Calculated properties

Calculations on orthorhombic carbon subsulfide (space group Cmce) with HSE yield a computed least direct gap of 2.56 eV.
With HSE, we obtain for monoclinic V3SnO8 (space group P2) a computed least direct gap of 1.26 eV, a density of 5.44 g/cm³ and an energy above competing phases of 60 meV/atom.